Calculated properties

Q: What does r²SCAN give for Mn2FePtNi2 (P4mm)?
A: The N(E) within ~0.2 eV of EF is 0.486 states/eV per atom, the near-EF spin polarization is -45.00 % and the max. atomic spin moment ms is 3.858 μ_B.

Q: What does BLYP give for LaYNi2Ge4 (Amm2) (+0.75% biaxial strain in the (001) plane)?
A: The N(E) within ~0.2 eV of EF is 0.456 states/eV per atom.